Calculated properties

hydroxylated α-cristobalite SiO2(101) (single silanols, 4.9 OH/nm²), band of the O-H stretch of hydrogen-bonded OH bonded to Hf (one mode per cell) at the reacting site after the step O-Hf(C5H5)2Cl* + H2O → O-Hf(C5H5)2(OH)* + HCl (earlier: HfCp2Cl2 binds at O-H and loses Cl as HCl), 1.6 nm² cell by r²SCAN+rVV10 (remark: such values missed their lab check in r2SCAN+rVV10; the product may have lower forms; rough for a hydrogen-bonded group) → anharmonic wavenumber (Morse estimate) 3508 cm-1